Calculated properties

When the post-reaction complex of the gas-phase ligand exchange Ti(CH3)Cl3 + Al(N(CH3)2)3 → Ti(N(CH3)2)(CH3)Cl2 + Al(N(CH3)2)2Cl (singlet) is calculated with ωB97M-V//ωB97X-D3(BJ) (remark: not checked against measurements), the H_rel (298 K, separated reactants as zero) is -176.2 kJ mol⁻¹.

We ran DD-PBE0 on interstitial hydrogen in amorphous indium gallium zinc oxide (In:Ga:Zn = 1:1:4) (156-atom sample no. 2, Fermi level at the conduction band minimum, against ½H2) (remark: a learned potential made the glass; the activation energy is too high, to judge by measurements) and found that its formation plus migration energy for long-range diffusion, from the lowest-energy site, charge state +1 is 0.39 eV.

We ran rev-vdW-DF2 on SiH2CH3 adsorbed on Si-terminated tetragonal MoSi2(112) precovered with 4.0 N(CH3)2 per nm² (1.24 nm² cell) (remark: this method missed its lab check on clean surfaces) and found that its formation energy referenced to gas-phase CH4, SiH4 and H2 is -0.04 eV and its ΔE_ads relative to the clean surface (positive = weaker adsorption) is 0.58 eV.

We ran DFT-PBEsol on Mn substituting for Si at the coincidence interface of tetragonal MoSi2(110) with β-Si3N4(0001) (one solute atom per 0.53 nm², matched at 3:1 surface cells, rotated by 29.9°, Si3N4 strained by 3.1% and 2.8%) (remark: the same calculation in r2SCAN missed its lab check; an idealized interface, with no sites tried inside the Si3N4; the fracture surfaces are metastable; includes a transfer of charge that parted faces wouldn't have) and found that its change in ideal work of separation per segregant atom, Rice-Wang thermodynamic model, segregant on the Si3N4 fracture surface (negative if embrittling) is 0.82 eV.

We ran rev-vdW-DF2 on CH_ads → C_ads + H_ads on Rh(211) (C precoverage = 5.6 nm⁻²) (1.07 nm² cell) (remark: this method missed its lab check on clean surfaces' barriers; the layer has a lower arrangement that the search missed; the surface itself rearranges; counts from the reactant's rearranged layer) and found that its TS energy shift, covered minus clean surface, gas-referenced is 0.68 eV.

When the reaction Si3H8* → SiH3SiHSiH3* + H* on Si-terminated CoSi2(111) precovered with 2.7 Me-amd per nm² (1.49 nm² cell, Me-amd: N,N'-dimethylacetamidinate) is calculated with harmonic transition-state theory on rev-vdW-DF2 (remark: this method missed its lab check on clean surfaces' barriers; the layer rearranges into a lower form than its reference; the layer has a lower arrangement that the search missed; the surface itself rearranges; the layer rearranges into a higher form than its reference, and a lower one may exist), the log10 of the site-normalized backward rate constant in s⁻¹ at unit coverages, 300 °C is 5.7.

We ran r²SCAN+rVV10//rev-vdW-DF2 on ring ligand loss from adsorbed Mo(cyclo[CCHCHCHCHCH])(C6H6) to give Mo(C6H6)* and cyclo[CCHCHCHCHCH]* on the Si termination of Mo5Si3(110) (remark: this method puts whole depositions too far uphill) and found that its energy of reaction with all species adsorbed separately is -0.64 eV.

We ran r²SCAN ΔSCF on r²SCAN+rVV10 geometries on a Si atom (in C3H9Si; bonded to 3 C, and to O of the surface) of reacted SiHMe3 (split into C3H9Si (on O) and H (on Zn)) on hydroxyl-terminated wurtzite ZnO(0001) with bridging OH at a surface density of 5.6 nm⁻² (coverage 0.92 per nm²) (remark: not checked against measurements; the slab has an unscreened polarization field; other products may be lower) and found that its core-level Si 2p3/2 binding-energy shift (relative to Si bonded to H and 3 C in gaseous SiHMe3) is -2.51 eV, its initial-state part of the Si 2p3/2 shift (relative to Si bonded to H and 3 C in gaseous SiHMe3) is -1.44 eV and its final-state (screening) part of the Si 2p3/2 shift (relative to Si bonded to H and 3 C in gaseous SiHMe3) is -1.07 eV.

When germanium-doped AlP (F-43m) with a dopant concentration of 3.8×10²⁰ atoms/cm³ (1.56% of the aluminum replaced) (periodic array of neutral dopants, at the undoped r2SCAN lattice, no spin-orbit coupling) is calculated with LAK on r²SCAN geometries (remark: not checked against measurements; dopant states pin the Fermi level, so the carrier count is an estimate), the band velocity relative to the undoped band's (corrected for the array's band folding, conduction band, at the level that 0.5 electrons per dopant would reach) is 0.97, the spectral weight kept by the unfolded band (conduction band, at the level that 0.5 electrons per dopant would reach) is 79 %, the share of the band on Ge (conduction band, at the level that 0.5 electrons per dopant would reach) is 11 % and the share of the band on the replaced atom before doping (conduction band, at the level that 0.5 electrons per dopant would reach) is 0.8 %.

We ran r²SCAN+rVV10 on an unsupported (011) nanosheet comprising 12 cationic layers of antipolar Pbca-Hf0.5Zr0.5O2 (indexed on a 10.0 × 5.2 × 5.1 Å cell, Hf and Zr in alternate planes, bare) (remark: not checked against measurements; the k-mesh can miss a band edge) and found that its E_vac − E_CBM(bulk) at the surface with the higher vacuum level is 2.45 eV and its electron affinity (EA) based on the bulk conduction band edge, on the side where the vacuum level is lower is 2.32 eV.

When a slab model of the monoclinic HfO2 (111) surface (P21/c, free-standing, 6 cation layers) (bare, doped with 2 Y for Hf and 1 O vacancy per 49 Å² cell, dopants in the second cation layer) is calculated with r²SCAN+rVV10 (remark: not checked against measurements), the energy of solution of cubic bixbyite Y2O3 with formation of monoclinic HfO2 is 0.186 eV per Y and the Δ(E_vac,near − E_vac,far) on doping (faces near to and far from the dopants) is -0.83 eV.

When IrCl(CO)3 adsorbed on Al/Ir-terminated IrAl(110) precovered with 2.0 CH3CH(CH2)CH3 per nm² (1.02 nm² cell) is calculated with rev-vdW-DF2 (remark: a bond is so stretched that an adsorbate may be little more than its pieces; an adsorbed state may be short-lived; it may split as it lands), the d_max(C-O) within the adsorbate is 1.20 Å.

When the reaction C2* → 2 C* on Ru/Si-terminated CsCl-type RuSi(110) precovered with 12.3 Si per nm² (0.97 nm² cell) is calculated with rev-vdW-DF2 (remark: this method missed its lab check on clean surfaces' barriers; the saddle has no imaginary mode on a rigid slab; the clean surface's value is doubtful), the TS energy shift, covered minus clean surface, gas-referenced is -0.29 eV.

When Ti diffusing along the Cu(111)/TiN(111) CSL interface (N termination) (matched at 4:3 surface cells, rotated by 30°, TiN strained by -2.4% and -2.4%) is calculated with DFT (r2SCAN) (remark: this method missed its lab check; an idealized interface), the energy difference between substitutional Ti and the most stable state of Ti there is 0.00 eV and the ΔE(Ti_Cu–V_Cu) vs. the lowest-energy Ti configuration there is 0.02 eV.

When one H substituting for O in amorphous In-Ga-Zn oxide (In:Ga:Zn = 1:2:1) (charge 0, with H bonded to Zn at 1.68 Å, In at 2.02 Å, and 2.69 Å from the nearest O) is calculated with DFT (r2SCAN) (remark: a learned potential made the glass), the q_Bader(H) is -0.44 e.

When a shorted capacitor of polar (Pca21) HfO2 (001) between Mo(110) electrodes (10 cation planes thick, bcc Mo strained to fit the film, abrupt single-domain model, polarization counted from cubic fluorite) is calculated with LDA on r²SCAN+rVV10 geometries (remark: not checked against measurements), the out-of-plane electric field Ez inside the film (negative if antiparallel to P) is 1.9 MV/cm.